Ba2Hf2O5S (space group Pmmm), at 12 GPa
functional: DFT-PBE
lattice constant a: 4.084 Å
lattice constant b: 4.610 Å
lattice constant c: 8.205 Å
density: 7.994 g/cm³
mean distance to the nearest neighbour: 2.237 Å
shortest distance from O to its first shell of neighbours: 2.023 Å

TiSnS4, nanosheet
functional: DFT-PBE
lattice constant a: 3.550 Å
lattice constant b: 6.301 Å
mean distance to the nearest neighbour: 2.485 Å
height between the outermost atoms: 2.904 Å

hexagonal Li2Fe3TeO8 (space group No. 186)
functional: DFT-PBE
lattice constant a: 5.956 Å
lattice constant c: 9.885 Å
density: 4.779 g/cm³
mean distance to the nearest neighbour: 1.965 Å
shortest distance from O to its first shell of neighbours: 1.842 Å
longest distance from O to its first shell of neighbours: 2.124 Å

orthorhombic AlB3N4 (space group No. 25), at 1.5 GPa
functional: PBE+D3(BJ)
lattice constant a: 2.633 Å
lattice constant b: 6.376 Å
lattice constant c: 4.698 Å
density: 2.430 g/cm³
mean distance to the nearest neighbour: 1.497 Å
shortest distance from B to its first shell of neighbours: 1.364 Å